Calculations on substitutional Au next to substitutional Ga in Si (net spin 1 μB at charge +1 and 2 μB at charge 0) with HSE06 (remark: the spin is unsure; such values missed their lab check) yield a reorganisation energy λ for q = +1, starting at the q = 0 equilibrium geometry of 0.08 eV, a Huang–Rhys factor in charge state +1, starting from the geometry of charge state 0 of 4.9, an effective vibrational energy ħΩ of the charge +1 state along the +1/0 configuration coordinate of 16 meV, a reorganisation energy λ for q = 0, starting at the q = +1 equilibrium geometry of 0.09 eV, a Huang–Rhys factor in charge state 0, starting from the geometry of charge state +1 of 5.6 and an effective vibrational energy ħΩ of the charge 0 state along the +1/0 configuration coordinate of 16 meV.